First-principles data

GGA-PBE run on SrBiF5 (P63/mmc) finished: magnetic moment = 0.0 μ_B/atom
r²SCAN run on LiLaSiS4 (Ama2) finished: volume per atom = 22 Å^3/atom
r²SCAN run on Ti3TaC2N2 (R-3m) finished: magnetic moment = 0.0 μ_B/atom
HSE run on Rb2SrSbI (P4/nmm) finished: calculated minimum direct band gap = 2.04 eV
r²SCAN run on Ca2ScNbO6 (P21/c) finished: ρ = 4.28 g/cc, E_compound − E_competing phases = -25 meV atom⁻¹, cohesive energy per atom = 6.59 eV atom⁻¹
r2SCAN+rVV10 run on CsPbLaF6 (P3) finished: heat of formation = -3.5 eV atom⁻¹
r²SCAN run on CdPd2F6 (P21/c) finished: magnetic moment = 0.0 μ_B/atom
r²SCAN run on Al4Mo3O3N6 (P321) finished: rigidity modulus = 182 GPa, Young modulus = 446 GPa
r2SCAN+U run on Ce3Th2O10 (C2/m) finished: heat of formation = -4.0 eV atom⁻¹
HSEsol run on Li2CaGeSe4 (I-4) finished: volume per atom = 26 Å^3/atom
HSE run on Pt4Se3Br2 (I-4m2) finished: calculated E_g = 1.4 eV
r²SCAN run on ZnInSnN3 (Cm) finished: magnetic moment = 0.0 μ_B/atom